Calculations on an interstitial Ru atom in InSb with r²SCAN+rVV10 (remark: the guest may have taken a host atom's site) yield a shortest Ru–Sb bond length, q = +1 of 2.60 Å.